Simulation summary

DFT-r2SCAN gives Nb₆Zn₂Mg₃In [I4mm] a formation energy of 0.04 eV atom⁻¹.

PET-OMAD-S (machine-learned potential) gives Sr2Ag2PBi [P3m1] a formation energy of -0.64 eV atom⁻¹.

PET-OMat-S (machine-learned potential) gives Rb3Tl3Cl2Br4 [Cm] a formation energy of -1.50 eV atom⁻¹.

DFT-PBEsol gives Fe2PtNi5 [R3m] a formation energy of 0.03 eV atom⁻¹.

DFT-HSE06 gives NaMg₂AlS₄ [I4̄2m] a formation energy of -1.43 eV atom⁻¹.

DFT-HSE06 gives Mg₂Ge₂PSb₃ [C2] a formation energy of -0.18 eV atom⁻¹.

PET-OMat-S+D3(BJ) (machine-learned potential) predicts that Ru2AlGa3 [C2] has a formation energy of -0.48 eV atom⁻¹.

r²SCAN+SOC predicts that Au₃Cu₂In [Cmmm] (remark: doubtful: it includes the strain energy of another functional's geometry) has a formation energy of -0.09 eV atom⁻¹.

SevenNet-l3i5 (machine-learned potential) predicts that ScIrCoSn [F-43m] has a formation energy of -0.55 eV atom⁻¹.

DFT-PBEsol gives Mn₇P₄ [P6̄m2] a formation energy of -0.59 eV atom⁻¹.

r²SCAN+D3(BJ) gives an ultrathin sheet of Ta₂Te₃ [C2/m] (1L) a formation energy of -0.31 eV atom⁻¹.

r²SCAN+rVV10 gives TaI₃Br [C2/m] a formation energy of -0.94 eV atom⁻¹.